Simulation summary

[DFT (r2SCAN)] Cs₂K₃OsO₆ (cesium potassium osmium oxide) in C2/m: distance to the next valence band of its spin = 1.32 eV
[r2SCAN+U] Sr2NiTeO6 in I4/m: distance to the next valence band of its spin = 0.00 eV
[DFT (r2SCAN)] Bi₅Nb₂O₁₂ (bismuth niobium oxide) in C2/m: distance to the next valence band of its spin = 1.54 eV
[DFT (r2SCAN)] Rb₃KRh₂O₆ (rubidium potassium rhodium oxide) in C2/m: distance to the next valence band of its spin = 0.29 eV
[DFT (r2SCAN)] CaCoN₃ (calcium cobalt nitride) in C2/m: distance to the next valence band of its spin = 0.07 eV
[DFT (r2SCAN)] BaAu(SeO3)2 in C2/c: distance to the next valence band of its spin = 0.00 eV
[DFT (r2SCAN)] Sr₃YbRhO₆ (strontium ytterbium rhodium oxide) in R3̄c: distance to the next valence band of its spin = 0.00 eV
[r2SCAN+U+rVV10] Mn₂Ti₂O₅Br₂ in I4/mmm: distance to the next valence band of its spin = 0.00 eV
[r2SCAN+U] Zr₉VO₂₀ (zirconium vanadium oxide) in P1: distance to the next valence band of its spin = 0.82 eV, distance to the valence top of the other spin = 0.86 eV
[DFT (r2SCAN)] pyrochlore Cd₂Os₂O₇: distance to the next valence band of its spin = 0.00 eV
[r2SCAN+U] VSb2O5 in Pnma: distance to the next valence band of its spin = 0.00 eV
[r2SCAN+U] ScCr₃O₉ (scandium chromium oxide) in Cc: distance to the next valence band of its spin = 0.13 eV
[r2SCAN+U+rVV10] Cs₂MnI₄ (cesium manganese iodide) in P2₁/m: distance to the next valence band of its spin = 0.01 eV
[DFT (r2SCAN)] Li₂PuSbS₄ in P2/m: distance to the next valence band of its spin = 0.06 eV
[r2SCAN+U] CaLaFeTaO₆ in Pc: distance to the next valence band of its spin = 0.00 eV
[r2SCAN+rVV10] CrPS₃ in Pnma: distance to the next valence band of its spin = 0.06 eV
[DFT (r2SCAN)] YCmZr2O7 in Imma: distance to the next valence band of its spin = 0.37 eV
[r2SCAN+U] double perovskite La₂MnTiO₆: distance to the next valence band of its spin = 0.00 eV
[r2SCAN+rVV10] C₈H₂Cu₂O₆ in R3̄: distance to the next valence band of its spin = 0.00 eV
[r2SCAN+rVV10] CsKPaBr₆ (cesium potassium protactinium bromide) in P3̄1c: distance to the next valence band of its spin = 0.00 eV, distance to the valence top of the other spin = 2.44 eV
[r2SCAN+U] FeTi₄(PO₄)₆ in C2: distance to the next valence band of its spin = 0.00 eV, distance to the valence top of the other spin = 0.77 eV
[r2SCAN+U] brownmillerite Sr₂Fe₂O₅ in Ima2: distance to the next valence band of its spin = 0.00 eV
[DFT (r2SCAN)] KPdAlF6 in P312: distance to the next valence band of its spin = 0.04 eV
[r2SCAN+U] CeSc(BO₃)₂ in R3̄: distance to the next valence band of its spin = 2.41 eV, distance to the valence top of the other spin = 2.42 eV